Simulation summary

Fr2Na3I2Cl3 (Cm) / hybrid DFT (HSE06) / energy of mixing from Fr2Na3I5 and Fr2Na3Cl5 in the C2/m structure 11.37 meV/atom